| Formula | Space group | Functional | Result |
|---|---|---|---|
| Hf3CrCo8 | R3m | r2SCAN | ρ × λ (worst axis) 24.4 ×10⁻¹⁶ Ω m²; transport spin polarisation 5 % |
| Ni2IrZn8 | Cmmm | r2SCAN | ρ × λ (worst axis) 12.0 ×10⁻¹⁶ Ω m² |
| Mg2PtIrO8 | Cmmm | r2SCAN | ρ × λ (worst axis) 79.4 ×10⁻¹⁶ Ω m² |
| Sn₆PSe₃S₂ | C2/m | r²SCAN+rVV10 | ρ × λ (worst axis) 29.2 ×10⁻¹⁶ Ω m² |
| Ag₃PtCa₄ | P4/mmm | r2SCAN | ρ × λ (worst axis) 12.4 ×10⁻¹⁶ Ω m² |
| nickel monoboride | Pnma | r2SCAN | ρ × λ (worst axis) 13.1 ×10⁻¹⁶ Ω m² |
| Bi₃Ca | P1̄ | r²SCAN+rVV10 | ρ × λ (worst axis) 73.4 ×10⁻¹⁶ Ω m² |
| Cu₂RuY₈ | C2/m | r2SCAN | ρ × λ (worst axis) 46.8 ×10⁻¹⁶ Ω m²; transport spin polarisation 9 % |
| In₄HfMg₃ | I4/mmm | r2SCAN | ρ × λ (worst axis) 17.9 ×10⁻¹⁶ Ω m² |
| GaIr₂ | C2/m | r2SCAN | ρ × λ (worst axis) 14.2 ×10⁻¹⁶ Ω m² |
| Al₂In₄Ca₃ | C2/m | r2SCAN | ρ × λ (worst axis) 34.1 ×10⁻¹⁶ Ω m² |
| NbNiAl | I4mm | r2SCAN | ρ × λ (worst axis) 15.1 ×10⁻¹⁶ Ω m² |